alpha-quartz GeO2 [P3121], Y on Ge's site, charge 0, spin 1/2, about C1 symmetry, nucleus: Ge with 4 O at 1.74 Å, 3.69 Å from the atom with the most spin by r2SCAN on HSE06 geometries (remark: a lower, rearranged state exists; the sign means little, as η is near 1) => ⁷³Ge quadrupolar coupling constant 10.0 MHz